Task: estimate the GGA-PBE result for orthorhombic Ge3Sn3N8 [Imm2].
Answer: ΔEf 0.2 eV per atom

Q: What does TPSS give for Mo2SSeTe2 [P3m1] (remark: doubtful: it includes the strain energy of another functional's geometry)?
A: The ΔEf is -0.5 eV per atom.

Task: estimate the SevenNet-0 (machine-learned potential) result for rhombohedral Hf8C5 [R-3m].
Answer: ΔEf -0.8 eV per atom

Q: What does GGA-PBE give for 3C-CrBaO3 (remark: not the ground state)?
A: The ΔEf is -2.3 eV per atom.

Task: estimate the PET-OMAD-S (machine-learned potential) result for tetragonal Li4AsI [I4/mmm].
Answer: ΔEf -0.6 eV per atom

Task: estimate the PET-OMAD-S (machine-learned potential) result for rhombohedral Zr3Ge3N8 [R-3m].
Answer: ΔEf -0.8 eV per atom

Q: What does SevenNet-l3i5 (machine-learned potential) give for orthorhombic SnZrSr2O6 [Pmm2]?
A: The ΔEf is -2.7 eV per atom.

Task: estimate the PBE+D3(BJ) result for NbMoS2Se2 [P3m1].
Answer: ΔEf -0.9 eV per atom